Q: What does r2SCAN give for Al2Be2Zr4C7 (P-3m1, No. 164) (rich: C)?
A: The E_surf for the lowest-energy termination of the most easily formed face in the C-rich limit is 0.48 J/m².

Task: estimate the r2SCAN result for Ti9Si2C8 (P-3m1, No. 164) (rich: C).
Answer: E_surf for the lowest-energy termination of the most easily formed face in the C-rich limit 1.86 J/m² and Φ (lowest-energy face, lowest-energy termination, C-rich limit) 5.07 eV